First-principles data

When the activated complex in the gas-phase reaction between WCl5 and SiH(OSiH3)3 yielding WHCl4 and SiCl(OSiH3)3 (doublet path; second reactant: a molecular model of a hydride; surface modeled: silica) is calculated with ωB97X-D3(BJ), the imaginary frequency magnitude is 105 cm⁻¹, the length of the additional W-Si bond between the two reactants is 3.16 Å, the Mayer bond order of the additional W–Si bond between the two reactants is 0.15, the sum of Hirshfeld atomic charges Σq over the fragment from reactant 1 is 0.05 e and the net spin population (α − β) on the first reactant moiety is 1.00. We ran ωB97X-D3(BJ) on the activated complex in the gas-phase reaction between HfCl4 and SiH3OH yielding Hf(OSiH3)Cl3 and HCl (singlet path; second reactant: a molecular model of a lone silanol, in its smallest model; surface modeled: silica) and found that its imaginary frequency magnitude is 551 cm⁻¹ and its sum of Hirshfeld atomic charges Σq over the fragment from reactant 1 is 0.02 e. We ran ωB97X-D3(BJ) on the transition state of the gas-phase reaction SiCl(CH3)3 + Si(NH2)(OSiH3)3 → Si(CH3)3(NHSi(OSiH3)3) + HCl (singlet path, step 2 of 2; second reactant: a molecular model of an amino group on oxide; surface modeled: silicon oxynitride) and found that its imaginary frequency magnitude is 568 cm⁻¹ and its sum of Hirshfeld atomic charges Σq over the fragment from reactant 1 is -0.03 e. We ran ωB97X-D3(BJ) on the transition state of the gas-phase reaction Mo(N(CH3)2)4 + cyclo[CH2SiH2CH2SiH2] → Mo(CH2SiH2CH2SiH2N(CH3)2)(N(CH3)2)3 (singlet path; second reactant: a molecular model of a carbosilane ring of two Si; surface modeled: a low-k organosilicate) (remark: another of the model's groups binds in the highest saddle, which may lie too low) and found that its imaginary frequency magnitude is 162 cm⁻¹, its length of the additional Mo-Si bond between the two reactants is 2.64 Å, its Mayer bond order of the additional Mo–Si bond between the two reactants is 0.33, its length of the additional Mo-H bond between the two reactants is 2.05 Å, its Mayer bond order of the additional Mo–H bond between the two reactants is 0.26 and its sum of Hirshfeld atomic charges Σq over the fragment from reactant 1 is 0.18 e.